Simulation summary

tetragonal GaMnGe (P4/nmm, #129), -1.2% biaxial strain in the (100) plane | HISS | DOS near EF (about ±0.2 eV): 0.247 states/eV per atom | spin polarization P close to the Fermi level: -5.98 % | largest local spin magnetic moment μ_spin: 4.239 Bohr magnetons [observed: unstrained GaMnGe (Cu2Sb type, P4/nmm): ordered moment 1.66 μB (for Mn, M(I) site)]
trigonal Ti6O (P-31m, #162), -1% biaxial strain in the (11-20) plane | HSE | DOS near EF (about ±0.2 eV): 0.443 states/eV per atom | energy relative to the unstrained structure: 2.768 meV/atom | mean in-plane stress σ∥ (positive = tensile): -3.000 GPa